Compound  Space group  Functional  Small-sphere absorption in water over the 400–700 nm range [μm²/μm³]  Small-sphere absorption in water over the 700–1350 nm range [μm²/μm³]
YZrRu4  F-43m  r2SCAN meta-GGA  9.1  2.3
orthorhombic Ca2AgGa  Amm2  r2SCAN meta-GGA  32  6.9
cubic PtZnBi  F-43m  r2SCAN meta-GGA  13  7.7
cubic MgZrIrPt  F-43m  r2SCAN meta-GGA  19  6.2
Y2Pd4CuP3  P-4m2  r2SCAN meta-GGA  19  7.6
tetragonal TaNb4Ga3  I4/mcm  r2SCAN meta-GGA  11  4.3
orthorhombic LaAuGa3  Cmcm  r2SCAN meta-GGA  13  5.5
orthorhombic RuIrO4  Cmmm  r2SCAN meta-GGA  19  13